* subsurface interstitial F under the Ru(0001) surface, the most weakly bound atom of an adsorbed layer of 10.5 F atoms/nm² (6 per cell), with the others left on the surface, most stable site 2.15 to 4.3 Å deep: BEEF-vdW on rescaled rev-vdW-DF2 geometries (remark: the same calculation in rev-vdW-DF2 missed its lab check on pure metals) energy relative to adsorbed F 5.66 eV
* subsurface interstitial F under the Si-terminated C54-TiSi2(111) surface, axes a < b < c, the most weakly bound atom of an adsorbed layer of 4.4 F atoms/nm² (3 per cell), with the others left on the surface, most stable site 2.15 to 4.3 Å deep: r2SCAN+rVV10 on rescaled rev-vdW-DF2 geometries (remark: the same calculation in rev-vdW-DF2 missed its lab check on pure metals; the clean surface is partly reconstructed; reference state: metastable, as a structure with another adatom moved lies lower) energy relative to adsorbed F 2.90 eV
* F at a subsurface interstitial site of the Ni/Si-terminated NiSi(111) surface, axes b < a < c, the most weakly bound atom of an adsorbed layer of 5.2 F atoms/nm² (4 per cell), with the others left on the surface, most stable site up to 2.15 Å deep: r2SCAN+rVV10 on rescaled rev-vdW-DF2 geometries (remark: the same calculation in rev-vdW-DF2 missed its lab check on pure metals; metastable, as a structure with another adatom moved lies lower) energy relative to adsorbed F 4.11 eV
* subsurface interstitial F under the Si-terminated CoSi2(111) surface, the most weakly bound atom of an adsorbed layer of 4.0 F atoms/nm² (2 per cell), with the others left on the surface, most stable site 2.58 to 5.16 Å deep: rev-vdW-DF2 (remark: this method missed its lab check on pure metals; the thin clean slab is slightly more stable with its upper planes slid; a whole plane shifted sideways, so it may depend on the slab's size) energy relative to adsorbed F 3.75 eV
* F at a subsurface interstitial site of the Al/Ni-terminated NiAl(110) surface, F areal density 1.4 nm⁻², energetically preferred site in the top 2.15 Å of the solid: r2SCAN+rVV10 on rescaled rev-vdW-DF2 geometries (remark: the same calculation in rev-vdW-DF2 missed its lab check on pure metals; reference state: has an imaginary mode, so a lower structure may lie near) energy relative to adsorbed F 3.46 eV